First-principles data

* Ba0.5Pb0.5HfO3/PbSnO3 on LaInO3(001): a dielectric-dependent hybrid + spin-orbit coupling valence band discontinuity ΔEv (positive if higher in Ba0.5Pb0.5HfO3) 0.00715 eV, theoretical bandgap of Ba0.5Pb0.5HfO3 4.45 eV, theoretical bandgap of PbSnO3 2.99 eV
* β-Al0.75In0.25GaO3/β-Al0.25Ga1.75O3 on β-Ga2O3(−201): a dielectric-dependent hybrid + spin-orbit coupling (remark: this method failed a lab check: barrier for holes) valence band discontinuity ΔEv (positive if higher in β-Al0.75In0.25GaO3) 0.0928 eV
* interface of KNbO3 with LaxY1−xScO3 (x = 0.5) on KTaO3(001): a dielectric-dependent hybrid + spin-orbit coupling valence band discontinuity ΔEv (positive if higher in KNbO3) 0.186 eV, theoretical bandgap of KNbO3 2.90 eV, theoretical bandgap of La0.5Y0.5ScO3 6.32 eV
* interface of KNbO3 with BaTiO3 on BaHf0.5Ti0.5O3(001): a dielectric-dependent hybrid + spin-orbit coupling valence band discontinuity ΔEv (positive if higher in KNbO3) 0.00131 eV, theoretical bandgap of KNbO3 2.73 eV, theoretical bandgap of BaTiO3 3.04 eV
* interface of BaxSr1−xTiO3 (x = 0.5) with SrTiO3 on SrTiO3(001): a dielectric-dependent hybrid + spin-orbit coupling valence band discontinuity ΔEv (positive if higher in Ba0.5Sr0.5TiO3) 0.0376 eV, theoretical bandgap of Ba0.5Sr0.5TiO3 3.30 eV, theoretical bandgap of SrTiO3 3.45 eV
* interface of Ge with Cd0.4375Mg0.5625S0.8125Se0.1875 on Ge(110): HSE06 + spin-orbit coupling valence band discontinuity ΔEv (positive if higher in Ge) 2.29 eV, theoretical bandgap of Ge 0.716 eV, theoretical bandgap of Cd0.4375Mg0.5625S0.8125Se0.1875 3.01 eV
* Mg0.25Zn0.75O/ZnO on In0.3125Al0.6875N(0001): HSE06 + spin-orbit coupling (remark: this method failed a lab check: barrier for holes) valence band discontinuity ΔEv (positive if higher in Mg0.25Zn0.75O) -0.195 eV
* interface of PbSnO3 with SrHfxSn1−xO3 (x = 0.75) on Ba0.5Pb0.5SnO3(001): a dielectric-dependent hybrid + spin-orbit coupling valence band discontinuity ΔEv (positive if higher in PbSnO3) 1.04 eV, theoretical bandgap of PbSnO3 3.04 eV, theoretical bandgap of SrHf0.75Sn0.25O3 6.57 eV
* interface of LaAlxLu1−xO3 (x = 0.75) with NaNbxSb1−xO3 (x = 0.75) on SrTiO3(001): a dielectric-dependent hybrid + spin-orbit coupling valence band discontinuity ΔEv (positive if higher in LaAl0.75Lu0.25O3) 0.295 eV, theoretical bandgap of LaAl0.75Lu0.25O3 6.04 eV, theoretical bandgap of NaNb0.75Sb0.25O3 3.75 eV
* interface of BiAlxSc1−xO3 (x = 0.25) with CaSnO3 on BiAl0.25Sc0.75O3(001): a dielectric-dependent hybrid + spin-orbit coupling valence band discontinuity ΔEv (positive if higher in BiAl0.25Sc0.75O3) 1.71 eV, theoretical bandgap of BiAl0.25Sc0.75O3 3.30 eV, theoretical bandgap of CaSnO3 4.93 eV
* In0.3125Ga0.6875As0.3125Sb0.6875/In0.0625Ga0.9375Sb on InAs(001): HSE06 + spin-orbit coupling valence band discontinuity ΔEv (positive if higher in In0.3125Ga0.6875As0.3125Sb0.6875) -0.141 eV, theoretical bandgap of In0.0625Ga0.9375Sb 0.516 eV
* interface of MgxZn1−xO (x = 0.375) with ZnO on Cd0.125Zn0.875O(10−10): HSE06 + spin-orbit coupling (remark: this method failed a lab check: barrier for holes) valence band discontinuity ΔEv (positive if higher in Mg0.375Zn0.625O) -0.317 eV
* interface of β-Ga2O3 with β-(AlxGa1−x)2O3 (x = 0.375) on β-Ga2O3(010): a dielectric-dependent hybrid + spin-orbit coupling (remark: this method failed a lab check: barrier for holes) valence band discontinuity ΔEv (positive if higher in β-Ga2O3) -0.00771 eV
* interface of β-AlxIn1−xGaO3 (x = 0.5) with β-AlInxGa1−xO3 (x = 0.5) on β-AlIn0.5Ga0.5O3(001): a dielectric-dependent hybrid + spin-orbit coupling (remark: this method failed a lab check: barrier for holes) valence band discontinuity ΔEv (positive if higher in β-Al0.5In0.5GaO3) 0.255 eV
* In0.0625Al0.875Ga0.0625N/Al0.3125Ga0.6875N on AlN(10−10): HSE06 + spin-orbit coupling (remark: this method failed a lab check: barrier for holes) valence band discontinuity ΔEv (positive if higher in In0.0625Al0.875Ga0.0625N) -0.437 eV
* interface of InxAl1−xN (x = 0.25) with InxAl1−xN (x = 0.125) on GaN(0001): HSE06 + spin-orbit coupling (remark: this method failed a lab check: barrier for holes) valence band discontinuity ΔEv (positive if higher in In0.25Al0.75N) 0.199 eV
* interface of SrZrxGe1−xO3 (x = 0.25) with SrTiO3 on Sr0.5Pb0.5TiO3(001): a dielectric-dependent hybrid + spin-orbit coupling valence band discontinuity ΔEv (positive if higher in SrZr0.25Ge0.75O3) -0.255 eV, theoretical bandgap of SrZr0.25Ge0.75O3 4.64 eV, theoretical bandgap of SrTiO3 3.44 eV
* interface of Ge1−xSnx (x = 0.125) with Si0.0625Ge0.84375Sn0.09375 on Ge0.9375Sn0.0625(001): HSE06 + spin-orbit coupling valence band discontinuity ΔEv (positive if higher in Ge0.875Sn0.125) 0.105 eV, theoretical bandgap of Si0.0625Ge0.84375Sn0.09375 0.547 eV
* interface of In0.9375Ga0.0625As0.9375Sb0.0625 with In0.625Al0.25Ga0.125As0.75Sb0.25 on InAs(001): HSE06 + spin-orbit coupling valence band discontinuity ΔEv (positive if higher in In0.9375Ga0.0625As0.9375Sb0.0625) -0.0646 eV, theoretical bandgap of In0.9375Ga0.0625As0.9375Sb0.0625 0.202 eV
* PbZrO3/Ba0.5Sr0.5ZrO3 on PbZrO3(001): a dielectric-dependent hybrid + spin-orbit coupling valence band discontinuity ΔEv (positive if higher in PbZrO3) 1.13 eV, theoretical bandgap of PbZrO3 3.49 eV, theoretical bandgap of Ba0.5Sr0.5ZrO3 5.49 eV
* interface of SrSnO3 with SrxCa1−xZrO3 (x = 0.5) on Sr0.5Ca0.5ZrO3(001): a dielectric-dependent hybrid + spin-orbit coupling valence band discontinuity ΔEv (positive if higher in SrSnO3) -0.102 eV, theoretical bandgap of SrSnO3 4.22 eV, theoretical bandgap of Sr0.5Ca0.5ZrO3 6.00 eV
* interface of KxAg1−xSbO3 (x = 0.5) with KTaO3 on KTaO3(001): a dielectric-dependent hybrid + spin-orbit coupling valence band discontinuity ΔEv (positive if higher in K0.5Ag0.5SbO3) 0.584 eV, theoretical bandgap of K0.5Ag0.5SbO3 1.03 eV, theoretical bandgap of KTaO3 3.77 eV
* interface of PbHfO3 with KTaO3 on Sr0.5Ca0.5ZrO3(001): a dielectric-dependent hybrid + spin-orbit coupling valence band discontinuity ΔEv (positive if higher in PbHfO3) 0.773 eV, theoretical bandgap of PbHfO3 3.50 eV, theoretical bandgap of KTaO3 3.63 eV
* interface of InxAl1−xN (x = 0.1875) with GaN on AlN(0001): HSE06 + spin-orbit coupling (remark: this method failed a lab check: barrier for holes) valence band discontinuity ΔEv (positive if higher in In0.1875Al0.8125N) -0.0981 eV
* interface of β-Al1.25In0.25Ga0.5O3 with β-AlInxGa1−xO3 (x = 0.5) on β-Al1.25In0.25Ga0.5O3(001): a dielectric-dependent hybrid + spin-orbit coupling (remark: this method failed a lab check: barrier for holes) valence band discontinuity ΔEv (positive if higher in β-Al1.25In0.25Ga0.5O3) -0.339 eV
* interface of AlN with GaN on AlN(0001): HSE06 + spin-orbit coupling (remark: this method failed a lab check: barrier for holes) valence band discontinuity ΔEv (positive if higher in AlN) -0.896 eV; vs experiment: the interface of AlN with GaN (wurtzite): valence band offset = 0.6 eV (GaN's edge is the higher, film, GaN grown on AlN, c-plane sapphire substrate, XPS)
* β-Al0.75Ga1.25O3/β-Al1.25In0.5Ga0.25O3 on β-Al1.25In0.5Ga0.25O3(010): a dielectric-dependent hybrid + spin-orbit coupling (remark: this method failed a lab check: barrier for holes) valence band discontinuity ΔEv (positive if higher in β-Al0.75Ga1.25O3) 0.206 eV
* interface of AgNbO3 with LaScO3 on PbHf0.75Ge0.25O3(001): a dielectric-dependent hybrid + spin-orbit coupling valence band discontinuity ΔEv (positive if higher in AgNbO3) 0.892 eV, theoretical bandgap of AgNbO3 2.20 eV, theoretical bandgap of LaScO3 6.18 eV
* interface of AlN with InxAl1−xN (x = 0.0625) on Al0.375Ga0.625N(0001): HSE06 + spin-orbit coupling (remark: this method failed a lab check: barrier for holes) valence band discontinuity ΔEv (positive if higher in AlN) 0.0367 eV
* interface of β-AlInxGa1−xO3 (x = 0.5) with β-Al0.25In0.5Ga1.25O3 on β-AlIn0.5Ga0.5O3(010): a dielectric-dependent hybrid + spin-orbit coupling (remark: this method failed a lab check: barrier for holes) valence band discontinuity ΔEv (positive if higher in β-AlIn0.5Ga0.5O3) -0.200 eV
* interface of β-Al1.25In0.25Ga0.5O3 with β-AlGaO3 on β-Ga2O3(−201): a dielectric-dependent hybrid + spin-orbit coupling (remark: this method failed a lab check: barrier for holes) valence band discontinuity ΔEv (positive if higher in β-Al1.25In0.25Ga0.5O3) 0.0657 eV
* Ba0.5Sr0.5Hf0.5Sn0.5O3/PbZr0.5Hf0.5O3 on LaInO3(001): a dielectric-dependent hybrid + spin-orbit coupling valence band discontinuity ΔEv (positive if higher in Ba0.5Sr0.5Hf0.5Sn0.5O3) -1.28 eV, theoretical bandgap of Ba0.5Sr0.5Hf0.5Sn0.5O3 6.54 eV, theoretical bandgap of PbZr0.5Hf0.5O3 3.45 eV